Computed values

We ran DFT (PBEsol) on neutral interstitial Sr (Sr_i) in rhombohedral Ba2 O8 Sr1 V2 [No. 166] (26 atoms per supercell, pure elements as reference) and found that its defect formation energy is 5.15 eV.

When the (110) surface of Hf3SiC [Cmcm] (9.7 Å film) is calculated with BEEF-vdW, the density of states within about 0.2 eV of the Fermi level is 0.633 states/eV per atom.

We ran hybrid DFT (HSE06) on a neutral Mg-on-Ti antisite defect (MgTi) in rhombohedral Al1 Mg2 S8 Ti3 [No. 166] (28 atoms per supercell, pure elements as reference) (remark: doubtful: it includes the strain energy of another functional's geometry) and found that its defect formation energy is 1.44 eV.

We ran DFT (r2SCAN) on orthorhombic Rh1 Ru5 Ta2 [No. 38] and found that its volume is 14.5 Å³/atom.

When rhombohedral N1 O1 Ti6 [No. 148] is calculated with PBEsol+DMFT, the largest lasting moment of a d shell in the paramagnet is 0.092 μB and the largest instantaneous moment of a d shell is 1.613 μB.

We ran hybrid DFT (HSE06) on Bi substituting for Te (site 5 of 7) in MgCd5HgTe7 [P1] (1 in 14) (remark: doubtful: it includes the strain energy of another functional's geometry) and found that its substitution energy is 2.28 eV.

We ran hybrid DFT (HSE06) on a substitutional Ag impurity at the Pt site (AgPt) in tetragonal Cu1 Pd1 Pt1 Sn1 [No. 119] (substitution level 1/8) and found that its substitution energy is 1.39 eV.

We ran DFT (r2SCAN) on the (101) surface of BaCo2Si2 [I4/mmm] (11.1 Å film) and found that its density of states within about 0.2 eV of the Fermi level is 0.438 states/eV per atom.

When a (010) slab of monoclinic ordered In0.5Ga1.5NAs [No. 8] (film thickness 7.2 Å) is calculated with DFT (PBEsol), the surface energy is 0.00 J/m2.

When neutral interstitial F (F_i) in orthorhombic Mo3 Te8 Ti1 [No. 25] (24 atoms per supercell, pure elements as reference) is calculated with DFT (LDA) (remark: doubtful: it includes the strain energy of another functional's geometry), the defect formation energy is -2.54 eV.

We ran DFT (r2SCAN) on a neutral Cu-on-Ag antisite defect (CuAg) in tetragonal Ag1 Cu2 Mg1 [No. 119] (32 atoms per supercell, pure elements as reference) and found that its defect formation energy is 0.02 eV.

When trigonal Co3 Ir1 Ru3 [No. 156] is calculated with PET-OMat-S (machine-learned potential), the elastic constant C44 is 108.4 GPa and the Poisson's ratio (Hill average) is 0.270.